{"compound": "atomic N adsorbed on bare Si(111), with adatoms and rest atoms (2×2)", "system": "coverage of 0.65 nm⁻²", "method": "RPBE-D3//r2SCAN+rVV10", "remark": "the same calculation in r2SCAN+rVV10 missed its lab check", "E_ad (negative values indicate attraction to the surface) [eV]": -5.06, "binding energy relative to ½ N₂ (negative = more stable than ½ N₂) [eV]": 0.00}
{"compound": "bulk SnF4", "space_group": "I4/mmm", "system": "etch reaction SnF4(s) + CH3COOH(g) → SnF3(CH3COO)(g) + HF(g)", "method": "RPBE//r2SCAN+rVV10", "remark": "only r2SCAN+rVV10 has a lab check's verdict", "overall energy of reaction per atom etched [eV]": 0.16}
{"compound": "the reaction HCOOH* → CHOH* + O* on Ir(111) precovered with 1.9 (EtCp) per nm²", "system": "1.61 nm² cell", "method": "rev-vdW-DF2", "remark": "this method missed its lab check on clean surfaces' barriers; it binds differently on the clean surface; the clean surface's cell may differ in width", "change in transition-state energy from the clean surface, with both energies relative to the gas [eV]": 0.02}
{"compound": "Li+Ta co-substituted AlN in the zinc blende structure (cation site fractions: Li 8.33%, Ta 8.33%)", "system": "unstressed, disorder represented by a single Al₄₀Li₄Ta₄N₄₈ quasirandom cell", "method": "r2SCAN+rVV10", "effective coordination number of nitrogen": 3.9, "average bond length of N [Å]": 1.904}
{"compound": "amorphous La2Si2O7", "system": "reaction Si-O + H2 → Si-H + H-O of one molecule with one Si-O bond, at one 1.63 Å bond picked for a low transition state, with the attacked Si bonded to 4 O, and the leaving O to 1 Si and 2 La at angles of 99° and 124° to the bond", "method": "r2SCAN+rVV10", "remark": "a learned potential made the glass; other bonds change too; the highest of 2 saddles; rough, as the saddle's unstable mode wasn't resolved; includes a lasting rearrangement of the glass; a higher saddle may lie on the way", "transition-state ΔZPE with respect to the free molecule and the bare glass [eV]": 0.17}
{"compound": "pristine Au(111)", "system": "ordered monolayer of the amine C8H19N (R-NH2 → RNH2*, R = octyl), grafting density 3.92 molecules/nm², 2 per simulation cell", "method": "r2SCAN+rVV10 on rev-vdW-DF2 geometries", "remark": "this kind of calculation missed its lab check; such changes were mostly too negative; without the herringbone reconstruction; not every molecule is bonded to the surface", "work-function modification Δϕ due to the coating [eV]": -1.71}
{"compound": "reaction 2 Ni(Me-amd)2(g) + SiH3CH3(g) → Ni2Si(s) + 4 CH3NC(CH3)NCH2(g) + 7/2 H2(g) + CH3(g)", "system": "Me-amd: N,N'-dimethylacetamidinate", "method": "ωB97M-V with measured sublimation enthalpies and rev-vdW-DF2's formation energy of the solid", "remark": "this method missed its lab check", "298 K reaction enthalpy [eV]": 3.08}
{"compound": "cubic Y₂O₃", "space_group": "Ia3̄", "system": "F on the O site adjacent to F on the O site (F(O)–F(O)), charge +1, spin 1/2, about C1 symmetry, nucleus: Y with 4 O at 2.19 to 2.30 Å and 2 F at 2.32 to 2.42 Å, with the most spin", "method": "r2SCAN on HSE06 geometries", "remark": "this charge is never the stable one", "atomic spin population (Voronoi partitioning) [electrons]": 0.146}
{"compound": "CH3CHOH adsorbed on Ru(0001) precovered with 1.3 hfac per nm²", "system": "1.59 nm² cell, hfac: hexafluoroacetylacetonate", "method": "RPBE//rev-vdW-DF2", "remark": "the same calculation in rev-vdW-DF2 missed its lab check on clean surfaces; the clean surface's cell may differ in width", "change in adsorption energy relative to the clean surface (positive = weaker binding) [eV]": -0.08}
{"compound": "antipolar orthorhombic (Pbca) HfO2 with Ce on 12.5% of the cation sites", "system": "clamped to the polar phase's (001) plane at 0% biaxial strain, in its own lowest orientation, one quasi-random Hf28Ce4O64 cell", "method": "r2SCAN", "remark": "not checked against measurements", "ΔE relative to the polar Pca2_1 film [meV per formula unit]": -3.9}
{"compound": "α-Al₂O₃ (0001) (hydroxylated, bridging OH: 15.3 nm⁻²)", "system": "Co atom (in C5H5Co; bonded to 5 C, and to 3 O of the surface) of the adsorbed product of the step O-H* + CoCp2 → O-Co(C5H5)* + CpH, surface coverage 0.73 nm⁻²", "method": "r2SCAN ΔSCF on r2SCAN+rVV10 geometries", "remark": "not checked against measurements; the program warned about the relaxation's electronic state; the product may have lower forms; about the mean of a spin-split line; functionals disagree widely; less sure for a transition metal in a compound", "initial-state part of the Co 2p3/2 shift (relative to Co bonded to 7 C in gaseous CoCp(CO)2) [eV]": -1.97}
{"compound": "cubic Sc₂O₃", "system": "Ni on the Sc site (Ni(Sc)), lattice site of multiplicity 8 and Wyckoff letter a, bonded to 6 O, bond lengths averaging 2.12 Å", "method": "G0W0 from r2SCAN + r2SCAN relaxation energies", "remark": "less sure for a partly filled d or f shell; the host's gap may be too narrow; not converged with the cell's size; not checked against measurements", "(+1/0) thermodynamic transition level above the valence band edge [eV]": 1.90}
{"compound": "cubic RuSi", "space_group": "Pm3̄m", "system": "vacancy-assisted Ge migration, Ru-site species + V_Ru pair, chemical-potential range cut off by elemental precipitation or spontaneous vacancies, stability against other compounds not imposed", "method": "RPBE on r2SCAN geometries", "remark": "the same calculation in r2SCAN missed its lab check; may not be converged with the cell's size; an upper bound; diffusion in real samples may be far faster", "E_a for diffusion, equilibrium c_v, Ru-rich [eV]": 3.64, "E_a for diffusion, equilibrium c_v, Si-rich [eV]": 3.17}
{"compound": "AlN(101̄0) with all outermost Al and N atoms singly capped by F and H respectively", "system": "etch step *Al + *NH2 + HCl(g) → *Al-Cl + NH3(g) (HCl turning NH2 into NH3; once the site has reacted with 1 HCl), in-plane cell area of 0.93 nm²", "method": "r2SCAN+rVV10", "remark": "includes the relief of any strain from the step before", "zero-point contribution to ΔE_rxn from separated reactants to separated products [eV]": 0.01}
{"compound": "amorphous SiO2 with 1.4 free OH per nm²", "system": "etch step (*O)2SiF2 + Cl2(g) → (*O)SiClF2 + *OCl (Cl2 breaking the Si-O back bond; once the site has reacted with 1 HF), at the Si that starts bonded to F at 1.58, F at 1.58, O at 1.59 and O at 1.61 Å, whose 1.61 Å bond breaks, 1.45 nm² cell", "method": "RPBE//r2SCAN+rVV10", "remark": "r2SCAN+rVV10 missed its lab check on barriers; a lower path may exist; one patch of a glass that a learned potential made; one site of one small amorphous model; other bonds change too; the surface is metastable, as it has a lower form", "energy barrier from the adsorbed reactants to the transition state [eV]": 2.72, "ΔE_TS vs. isolated reactants [eV]": 2.92, "back-reaction barrier [eV]": 1.92, "largest energy rise from any state to a later one on the reaction profile (overall barrier) [eV]": 2.92}
{"compound": "InN in the P63mc structure containing 8.9×10²⁰ tin impurities per cubic centimeter on 2.78% of the indium lattice positions", "system": "non-SOC calculation, ordered array of neutral impurities, host at its undoped r2SCAN lattice constants", "method": "LAK on r2SCAN geometries", "remark": "not checked against measurements", "root-mean-square matrix element for electron scattering by dopants, multiplied by the cell volume, at wavevector transfer 0.55 Å⁻¹ and 1.44 eV from the band edge [eV Å³]": 37}
{"compound": "*MoO₂Cl₂ → *MoOCl₂ + *O on Mo(321) predosed with silicon to 5.4 atoms nm⁻²", "system": "A = 1.11 nm²", "method": "optB88-vdW//rev-vdW-DF2", "remark": "the same calculation in rev-vdW-DF2 missed its lab check on clean surfaces' barriers; it may split as it lands", "E_a from the adsorbed reactant [eV]": 0.35}
{"compound": "aqueous cleavage of the Si-N bond of SiCl(OH)2-NHSiH3 (a cluster model of nitride with leftover Cl) by HF with H3PO4", "system": "microsolvated by 3 additional H2O, c(preassociated etchant) = 1 mol/L, associative path", "method": "ωB97M-V/SMD//B3LYP-D4", "remark": "this method missed its lab check; ωB97M-V's Si-N barriers are far below those from measured etch rates", "gas-phase electronic term ΔE‡_gas of the Gibbs energy of activation at 25 °C [kJ/mol]": -63.8, "contribution of implicit solvation to the free energy of activation at 25 °C [kJ/mol]": 39.2, "ΔZPVE term in ΔG‡ (25 °C) [kJ/mol]": 14.8, "thermal enthalpy contribution to the Gibbs free energy of activation at 25 °C [kJ/mol]": -2.1, "−TΔS contribution to ΔG‡ at 25 °C [kJ/mol]": 59.5}
{"compound": "TiSi2", "space_group": "Cmcm", "system": "interstitial B, under 1 bar each of B2H6 and H2, if no compound forms", "method": "PBEsol on rescaled r2SCAN geometries", "remark": "not checked against measurements", "log10 of the equilibrium concentration of dissolved B in atoms per host atom at 100 °C": -24.8, "log10 of the equilibrium concentration of dissolved B in atoms per host atom at 400 °C": -11.8, "log10 of the equilibrium concentration of dissolved B in atoms per host atom at 800 °C": -5.6}
{"compound": "β-Ga2O3", "space_group": "C2/m", "system": "Re on Ga's site, charge +3, spin 1/2, on the Ga site with 6 O at a mean 2.00 Å, about Cs symmetry, nucleus: Re with 6 O at 1.86 to 2.02 Å, part of the defect and with the most spin", "method": "PBEsol on HSE06 geometries", "atomic spin population (Voronoi partitioning) [electrons]": 0.669}
{"compound": "hexagonal GaN", "system": "Ru on the Ga site (Ru(Ga)), charge -1, spin 2, about Cs symmetry, nucleus: Ga with 4 N at 1.95 Å, 5.22 Å from the atom with the most spin", "method": "DD-PBE0 on HSE06 geometries", "remark": "the ground state is unsure; the isotropic part lacks core polarization", "Fermi contact term for ⁶⁹Ga [MHz]": 5.55, "⁶⁹Ga anisotropic hyperfine parameter b (A∥ = a + 2b) [MHz]": 0.40}
{"compound": "vapor-phase conversion of CoCl₂ and SiH₂I₂ into CoClI and SiH₂ClI by exchange of ligands", "method": "ωB97X-D3(BJ)", "r_Co–I (new bond in product 1) [Å]": 2.40, "Co-I Mayer BO (bond formed, product 1)": 1.27, "Hirshfeld charge of Co in the first product [e]": 0.38, "new Si–Cl bond length in the second product [Å]": 2.04, "Si-Cl Mayer BO (bond formed, product 2)": 1.18, "Hirshfeld charge at the Si center of the second product [e]": 0.30}
{"compound": "bilayer of SnSSe (S-Sn-Se from the bottom) on GaSe with its upper layer shifted 5/6 of the cell's long diagonal from AbbA AbC stacking", "system": "letters read from the bottom, capitals for anions, all layers strained to one lattice, AbbA BcA stacking at 1/3", "method": "r2SCAN+rVV10", "remark": "not checked against measurements", "E − E(AbbA BcA) [meV per unit cell]": 50.60, "vertical distance between the nearest atomic planes of adjacent layers [Å]": 3.575, "electrostatic potential offset between vacuum plateaus (top minus bottom) [mV]": 270.1}
{"compound": "Al3Sc", "space_group": "Pm-3m", "system": "randomly placed Ge atoms on Al sites, 12.0 per 100 lattice sites, or 16% of the Al sites", "method": "PBEsol", "rms displacement u_rms of atoms from their lattice sites [Å]": 0.06, "maximum principal strain relative to the perfect crystal at equal volume, in any cell, ±2 percentage points [%]": 0.3}